When Mn_Al in AlN (charge +2, spin 1, about C3v symmetry, nucleus: N with 1 Mn at 1.80 Å and 3 Al at 1.98 to 2.00 Å, 1.8 Å from the atom with the most spin, mean of 3 alike) is calculated with DD-PBE0 on HSE06 geometries, the isotropic ¹⁴N hyperfine coupling a is -3.15 MHz, the axial ¹⁴N hyperfine coupling b (A∥ = a + 2b) is -2.63 MHz, the quadrupole coupling eQVzz/h of ¹⁴N is 1.96 MHz and the net spin on the atom (in its Voronoi cell) is -0.058 electrons. When an ordered monolayer of the carboxylic acid C13H10O2 (R-COOH → RCOO* + ½ H2, R = biphenyl-4-yl) on bare NiAl(110) is calculated with BEEF-vdW on rev-vdW-DF2 geometries (remark: not checked against measurements; a small difference, which magnifies errors), the reaction energy per added molecule (on going from 3.46 to 4.33 per nm², negative if favourable) is -2.3 eV. We ran LC-ωPBE-D3(BJ)/SMD//B3LYP-D4 on the aqueous cleavage of the Ge-O bond of Ge(GeH3)(OH)2-OGeH3 (a cluster model of germanium's native oxide) by HF with H3O⁺ (3 further explicit waters, etchant at 1 mol/L, its parts already together, associative path) (remark: this method missed its lab check) and found that its Gibbs energy barrier at 25 °C (largest rise from the reactants or any minimum reached first) is 28.4 kJ/mol and its log10 of the Eyring rate per bond in s⁻¹ (25 °C, 1 mol/L of preassociated etchant) is 7.8. When an ordered monolayer of the carboxylic acid C11H5F17O2 (R-COOH → RCOO* + H*, R = 1H,1H,2H,2H-perfluorodecyl, H* on a surface anion) on bare Ga2O3(010) in its β phase is calculated with optB88-vdW on rev-vdW-DF2 geometries (remark: this kind of calculation missed its lab check), the packing density with the lowest energy per molecule (out of 1.46 and 2.91) is 1.46 molecules/nm². When W_In-Hf_In in GaInO4Zn (No. 10) (with its cations ordered, on the In site with 6 O neighbours at a mean 2.19 Å and the In site with 6 O neighbours at a mean 2.19 Å, net spin 1 μB at charge +3 and 2 μB at charge +2, in a metastable form at charge +2) is calculated with r²SCAN (remark: the pair isn't bound at some charges; from an extrapolated curve; such values missed their lab check), the relaxation energy (charge +2, from the geometry of charge +3) is 0.79 eV and the Huang Rhys factor (charge +2, from the geometry of charge +3) is 30. We ran HSE06 on r2SCAN geometries on a Ga atom (bonded to 5 O; 2.88 Å from the defect) at interstitial H (charge +1; as a hydroxyl; nearest metals Zn at 2.3 Å, Ga at 2.3 Å, Zn at 2.8 Å, Ga at 2.9 Å and Ga at 3.0 Å) in non-crystalline In–Ga–Zn oxide with [In]:[Ga]:[Zn] = 1:3:2 (remark: such values missed their lab check; a learned potential made the glass; includes a lasting rearrangement of the glass) and found that its quadrupole coupling C_Q of ⁷¹Ga is -12.9 MHz. When S segregated to the coincidence interface between Ru(0001) and O-terminated alpha-quartz SiO2(0001) (one solute atom per 0.82 nm², matched at 13:4 surface cells, rotated by 13.9°, SiO2 strained by -0.9% and -0.9%) is calculated with RPBE (remark: the same calculation in r2SCAN missed its lab check; an idealized interface, with no sites tried inside the SiO2; the fracture surfaces are metastable; the bare oxygen-rich face may have a lower form), the Rice-Wang change in the work of separation per solute atom (negative if embrittling) (solute on the Ru fracture surface) is -2.11 eV. We ran HSE06-D3(BJ)//r2SCAN+rVV10 on the ligand transfer F* + Al(C2H5)3 → C2H5* + AlF(C2H5)2, which hands C2H5 to a top Al atom (originally bonded to 5 F) on 5-fold site of α-AlF3(01-12) (1.92 nm² cell) (remark: not checked against measurements; the product has a lower form) and found that its reaction energy (from the most strongly bound state found to the separated products) is 3.33 eV. When the removal of one surface atom as Ti(g) on restructured C54 TiSi2(001) with 7.7 F nm⁻² adsorbed on the initially bare surface (1.57 nm² cell) is calculated with rev-vdW-DF2//r2SCAN+rVV10 (remark: not checked against measurements; a rebuilt layer, which a real surface needn't reach; an upper bound), the removal energy (at the easiest site found, with any ligands taken from the surface) is 7.33 eV. We ran PBEsol on a (001)-oriented anatase TiO2/GeO2 superlattice (2 and 1 cation planes in turn, stress-free, space group C2/c, the ideal anatase cell's axes a ≤ b) (remark: the same calculation in r2SCAN+rVV10 missed its lab check) and found that its soft-mode frequency along a is 280 cm-1, its soft-mode frequency along b is 280 cm-1, its soft-mode frequency along c is 426 cm-1, its soft-mode share of the ionic permittivity along a is 0.13, its soft-mode share of the ionic permittivity along b is 0.13 and its soft-mode share of the ionic permittivity along c is 0.94. We ran optB88-vdW//rev-vdW-DF2 on SiH3SiH2 adsorbed on Si-terminated Mo3Si(110) precovered with 8.9 Cl per nm² (1.35 nm² cell) (remark: the same calculation in rev-vdW-DF2 missed its lab check on clean surfaces; the layer rearranges into a higher form than its reference, and a lower one may exist; an adsorbate has partly split) and found that its change in adsorption energy from the clean surface (positive if weaker) is 2.38 eV. We ran HSE06 on r2SCAN geometries on an O atom (bonded to 2 In, 1 Ga and 1 Zn; 3.80 Å from the defect) at an O vacancy with one H 2.9 Å away (charge -1; as H on metal; the missing O was bonded to 2 Ga and 1 Zn; the metals nearest to the vacant site are In at 2.1 Å, In at 2.1 Å, Zn at 2.2 Å, Zn at 3.3 Å and Ga at 3.4 Å) in non-crystalline In–Ga–Zn oxide with [In]:[Ga]:[Zn] = 2:1:2 (remark: such values missed their lab check; a learned potential made the glass; it may ionize in a larger cell; metals trap two of the electrons, and in HSE06 such forms are almost never as stable as charge +1; includes a lasting rearrangement of the glass) and found that its quadrupole coupling C_Q of ¹⁷O is -1.16 MHz.